* BeSnSb2, (110) thin film, about 11 Å thick, orientation given in the ordered crystal's axes, with phosphorus in place of the outermost antimony: HSE IP 5.08 eV
* Pb3Sn3S2Se4(10-10) slab (#164), thickness t = 10.9 Å: r2SCAN+rVV10 IP 4.72 eV
* SnZnO2(001) slab (#2), thickness t = 13.3 Å: HISS IP 6.02 eV
* Li2BaCaP2 (P-3m1), (11-20) surface, 6.6 Å film: DFT-LDA IP 3.13 eV